r2SCAN+rVV10 shifted to the HSE06 gap run on K2PbNpSe4 in No. 10 finished: refractive index at 589 nm (nearly perpendicular to the ab plane) = 2.49, refractive index at 589 nm (along b) = 2.75, refractive index at 589 nm (at 9° from a) = 3.02
r2SCAN+U shifted to the HSE06 gap run on KYbFeO3 in No. 63 finished: refractive index at 589 nm (along a) = 2.05, refractive index at 589 nm (along b) = 1.79, refractive index at 589 nm (along c) = 2.00